With r²SCAN, we obtain for scheelite-type hafnium germanate an elongation of the Wulff shape of 1, a degree of flatness of the equilibrium particle shape of 1.293, a percentage area of the main crystallographic form in the equilibrium habit of 22 %, a weighted surface energy of the Wulff shape of 1.52 J/m2, a formation energy at a particle size of 5 nm of -2.703 eV per atom and a Wulff shape sphericity Ψ of 0.94.
Calculations on the (100) face of Nb-Re compound Nb8Re (I4/mmm) with r²SCAN yield a surface energy of 2.55 J/m2.
With r2SCAN+rVV10, we obtain for Ti5TaN6 (C2/m) an elongation of the Wulff shape of 1.01, a degree of flatness of the equilibrium particle shape of 1, a weighted surface energy of the Wulff shape of 1.77 J/m2, a formation energy at a particle size of 5 nm of -1.737 eV per atom and a Wulff shape sphericity Ψ of 0.81.
Calculations on B_C in Sc4C3 (scandium carbide) (I-43d) with a hydrogen-like model (on r2SCAN+rVV10's band mass) (remark: a hydrogen-like estimate) yield a deepest defect level measured from the nearest band edge of 0.00 eV and an E_A − E_V of the dopant of 0.00 eV.